- BaMg2V2O8 (I41/acd), temperature: 600: Boltzmann equation in PET-MAD, on a structure that the potential relaxed and DFT didn't proportion of lattice thermal conductivity due to interband phonon tunnelling at 600 K (Boltzmann transport, machine-learned interatomic potential) 43.00 %, τ$_{4ph}$⁻¹/τ$_{tot}$⁻¹ for heat-carrying phonons at T = 600 K (machine-learned potential, Boltzmann equation) 6.8 %, mean free path above which phonons carry half of the heat at 600 K (Boltzmann transport, machine-learned potential) 8.4 nm, lattice thermal conductivity along the a axis at 600 K from the Boltzmann transport equation with a machine learning interatomic potential 1.61 W/m-K, κ$_{lat}$ along the b axis at 600 K from the phonon Boltzmann equation with a machine-learned potential 1.61 W/m-K, lattice thermal conductivity along the c axis at 600 K (BTE, MLIP) 2.63 W/m-K
- Ba2CaAl2O6 (R-3m), temperature: 600: Boltzmann equation in PET-MAD, on a structure that the potential relaxed and DFT didn't proportion of lattice thermal conductivity due to interband phonon tunnelling at 600 K (Boltzmann transport, machine-learned interatomic potential) 48.00 %, τ$_{4ph}$⁻¹/τ$_{tot}$⁻¹ for heat-carrying phonons at T = 600 K (machine-learned potential, Boltzmann equation) 13.0 %, mean free path above which phonons carry half of the heat at 600 K (Boltzmann transport, machine-learned potential) 11.5 nm, lattice thermal conductivity along the a axis at 600 K from the Boltzmann transport equation with a machine learning interatomic potential 1.40 W/m-K, κ$_{lat}$ along the b axis at 600 K from the phonon Boltzmann equation with a machine-learned potential 1.40 W/m-K, lattice thermal conductivity along the c axis at 600 K (BTE, MLIP) 1.13 W/m-K
- BeSi2O5 (P2/c), temperature: 600: Boltzmann equation in PET-MAD, on a structure that the potential relaxed and DFT didn't proportion of lattice thermal conductivity due to interband phonon tunnelling at 600 K (Boltzmann transport, machine-learned interatomic potential) 38.77 %, τ$_{4ph}$⁻¹/τ$_{tot}$⁻¹ for heat-carrying phonons at T = 600 K (machine-learned potential, Boltzmann equation) 23.7 %, mean free path above which phonons carry half of the heat at 600 K (Boltzmann transport, machine-learned potential) 2.7 nm, lattice thermal conductivity along the a axis at 600 K from the Boltzmann transport equation with a machine learning interatomic potential 3.42 W/m-K, κ$_{lat}$ along the b axis at 600 K from the phonon Boltzmann equation with a machine-learned potential 3.84 W/m-K, lattice thermal conductivity along the c axis at 600 K (BTE, MLIP) 2.95 W/m-K